We ran revPBE+D3(BJ) on Hg substituting for In in wurtzite InN in P63mc (1 in 18) (remark: doubtful: it includes the strain energy of another functional's geometry) and found that its substitution energy is 3.37 eV.

When a Bi dopant on a Ti site (Bi_{Ti}) in tetragonal lead titanate in No. 99 (1 in every 6 substituted) is calculated with GGA-PBE, the substitution energy is 7.28 eV.

We ran AM05 on a P dopant on a C site (P_{C}) (site 5 of 5) in Hf2Si3C5 in No. 156 (1 in every 15 substituted) (remark: doubtful: it includes the strain energy of another functional's geometry) and found that its substitution energy is 0.00 eV.

We ran GGA-PBEsol on an O dopant on a P site (O_{P}) in In6P3SbAs2 in No. 157 (1 in every 9 substituted) (remark: doubtful) and found that its substitution energy is -0.83 eV.

We ran MACE-MPA-0 (machine-learned potential) on W substituting for Nb in NbFeSb in F-43m (1 in 8) and found that its substitution energy is 1.84 eV.

When a Sb dopant on a Nb site (Sb_{Nb}) in TaNb2C3 in No. 164 (1 in every 8 substituted) is calculated with DFT-LDA (remark: doubtful: it includes the strain energy of another functional's geometry), the substitution energy is 6.14 eV.

We ran GGA-PBEsol on P substituting for C in Si4CGe3 in Amm2 (1 in 4) and found that its substitution energy is -2.56 eV.

We ran GGA-PBE on Pd substituting for Ru in RuCu2Al6 in P-3m1 (1 in 4) and found that its substitution energy is -1.10 eV.

When a S dopant on a P site (S_{P}) (site 2 of 3) in ordered NbAs0.25P0.75 in No. 9 (1 in every 12 substituted) is calculated with PW91 (remark: doubtful: it includes the strain energy of another functional's geometry), the substitution energy is -0.42 eV.

When W substituting for Hf in HfTa2C3 in P-3m1 (1 in 4) is calculated with optB88-vdW (remark: doubtful: it includes the strain energy of another functional's geometry), the substitution energy is 2.65 eV.

When a Ni dopant on a Mn site (Ni_{Mn}) in MnTe (manganese telluride) in No. 194 (1 in every 18 substituted) is calculated with GGA-PBEsol (remark: doubtful), the substitution energy is 0.15 eV.

When a Si dopant on a Hf site (Si_{Hf}) in SnHfO4 in No. 65 (1 in every 4 substituted) is calculated with PET-MAD-S 1.6 (machine-learned potential), the substitution energy is 4.03 eV.

When a F dopant on an O site (F_{O}) (site 3 of 3) in Ta2O5 (tantalum pentoxide) in No. 65 (1 in every 20 substituted) is calculated with SevenNet-0 (machine-learned potential), the substitution energy is 0.11 eV.

We ran PBE+D3 on a Cl dopant on an O site (Cl_{O}) (4-fold site) in yavapaiite-type BaGeP2O8 (1 in every 24 substituted) (remark: doubtful: it includes the strain energy of another functional's geometry) and found that its substitution energy is 4.09 eV.

When a Te dopant on a Bi site (Te_{Bi}) in CaCdBiF in No. 129 (1 in every 8 substituted) is calculated with MACE-MPA-0 (machine-learned potential), the substitution energy is -0.84 eV.

We ran GGA-PBE on a Pb dopant on a Sr site (Pb_{Sr}) in Sr2HfRuO6 in No. 87 (1 in every 6 substituted) (remark: doubtful: it includes the strain energy of another functional's geometry) and found that its substitution energy is 4.43 eV.

We ran SevenNet-l3i5+D3(BJ) (machine-learned potential) on an Ag dopant on a Mg site (Ag_{Mg}) in KMgAs in No. 59 (at a (100) biaxial strain of -3% (ordered structure's axes), site fraction 1/8) and found that its substitution energy is 1.29 eV.

When a N dopant on an O site (N_{O}) in SrPd3O4 in No. 223 (1 in every 16 substituted) is calculated with r2SCAN meta-GGA, the substitution energy is 3.22 eV.

We ran GGA-PBEsol on an Au dopant on a Pt site (Au_{Pt}) (next to 5 In and 3 Mg) in MgPt2In3 in No. 160 (1 in every 8 substituted) (remark: doubtful: it includes the strain energy of another functional's geometry) and found that its substitution energy is 0.58 eV.

We ran r2SCAN meta-GGA on a Fe dopant on a Ni site (Fe_{Ni}) in NiAl (nickel monoaluminide) in No. 166 (in-plane biaxial strain of +1.6%, (0001) orientation (pseudocubic {111}), 1-in-16 substitution) and found that its substitution energy is 0.77 eV.

We ran GGA-PBE on Ga substituting for Si (site 3 of 6) in TaMoPt4Si6 in Pm (1 in 12) and found that its substitution energy is 0.27 eV.

We ran GGA-PBEsol on Hg substituting for Au in AuBeSb in Cmc21 (1 in 8) and found that its substitution energy is 1.02 eV.

We ran PET-MAD-S 1.6 (machine-learned potential) on an Al dopant on a Si site (Al_{Si}) in TiPtSi in No. 62 (1 in every 8 substituted) and found that its substitution energy is 0.33 eV.

When Ta substituting for Ti in cubic SrTiO3 in Pm-3m (1 in 8) is calculated with GGA-PBE (remark: doubtful), the substitution energy is 0.50 eV.

When Cl substituting for Te (3-fold site) in SnGe2SeTe2 in P3m1 (1 in 8) is calculated with GGA-PBE, the substitution energy is 0.11 eV.

We ran r2SCAN+SOC on a C dopant on a B site (C_{B}) in CrB-type niobium monoboride (1 in every 14 substituted) (remark: doubtful: it includes the strain energy of another functional's geometry) and found that its substitution energy is 1.63 eV.

We ran DFT-LDA on Zn substituting for Al in Ga3AlAs4 in Pmm2 (1 in 4) (remark: doubtful: it includes the strain energy of another functional's geometry) and found that its substitution energy is 0.98 eV.

When Ga substituting for Si in NbWCSi in Pmm2 (1 in 8) is calculated with GGA-PBEsol, the substitution energy is 0.41 eV.

We ran SevenNet-l3i5 (machine-learned potential) on an In dopant on a Cu site (In_{Cu}) in Sn3CuO4 in No. 99 (1 in every 4 substituted) (remark: doubtful: it includes the strain energy of another functional's geometry) and found that its substitution energy is -1.23 eV.

When Hf substituting for Sc (site 3 of 3) in Sc7AlN8 in Cmmm (1 in 14) is calculated with DFT-LDA (remark: doubtful), the substitution energy is -0.62 eV.

When Al substituting for Ti in Mg2TiGeO6 in R3 (1 in 4) is calculated with PET-OMat-S (machine-learned potential), the substitution energy is 2.00 eV.

When a Si dopant on a P site (Si_{P}) in CuAu-ordered GaP0.5As0.5 (1 in every 8 substituted) is calculated with MACE-MPA-0 (machine-learned potential), the substitution energy is 1.17 eV.